Calculated properties

r2SCAN, of the electrons alone, at long wavelengths run on monoclinic V2O5 [C2/c, monoclinic] finished: optical anisotropy Δn = 0.592, refractive index = 2.811; vs observed: V2O5 (Pmmn): refractive index = 2.42
DD-r2SCANH with spin-orbit coupling run on rhombohedral Tl4BSe3Cl [R3m, rhombohedral] finished: energy by which the lowest direct gap exceeds the band gap with the DD-r2SCANH functional = 0.37 eV